Simulation summary

| crystal | symmetry | case | functional | result | experimental value |
|---|---|---|---|---|---|
| cesium telluride Cs2Te2 | Pbam | - | r2SCAN+rVV10 | bulk modulus B 16 GPa | - |
| Fe3NiSi | R3m | (11-20) surface | r2SCAN | specific surface energy 2.18 J/m2 | - |
| chalcopyrite BeGeAs2 | - | - | r2SCAN | ΔH_f -0.24 eV/atom | - |
| MnNi9Ga2 intermetallic | P4/mmm | - | r2SCAN | maximum local magnetic moment 3.52 μB; J_s 0.64 T; magnitude of the spin polarisation of the Fermi-level density of states 29 %; energy gain of the FM state over the most stable alternative spin configuration 11.2 meV per magnetic atom | - |
| bismuth iron oxide Bi3FeO7 | P21 | - | r2SCAN+U | V/N 13.9 A^3/atom | - |
| argutite (GeO2) | - | - | r2SCAN | magnetic moment 0.00 μ_B/atom | - |
| gahnite (ZnAl2O4) | - | - | a learned potential, Reuss's bound at 300 K, on a structure that the potential relaxed and DFT didn't | MLIP-predicted bulk modulus (Reuss average) at room temperature 212.0 GPa | bulk modulus = 208.5 GPa (gahnite, adiabatic, Brillouin scattering) |
| neodymium nickel carbide NdNiC2 | Amm2 | - | r2SCAN | V/N 13.2 A^3/atom | - |
| YScSi2O7 | P2/c | - | r2SCAN | magnetic moment 0.00 μ_B/atom | - |
| tantalum chromium boride Ta2CrB2 | P4/mbm | - | PBEsol | ΔH_f -0.75 eV/atom | - |
| ordered GaSe0.5S0.5 | P-3m1 | - | r2SCAN+rVV10 | ΔH_f -0.71 eV/atom | - |
| Ca5B4SeO14 | P4/mnc | - | diffusion Monte Carlo on cohesion (with LDA's fixed nodes) | DMC cohesive energy 5.84 eV/atom | - |
| strontium cadmium arsenide SrCd2As2 | P-3m1 | - | r2SCAN+rVV10 | V/N 25.4 A^3/atom | - |
| Sc2(SeO3)2(SeO4) | P21/c | - | r2SCAN+rVV10 | shear modulus G 31 GPa; E 76 GPa | - |
| potassium tin antimonide KSnSb | P63mc | (10-10) facet | r2SCAN | specific surface energy 0.42 J/m2 | - |
| barium thorium nitride BaThN2 | R-3m | - | r2SCAN | shear modulus G 58 GPa; E 148 GPa | - |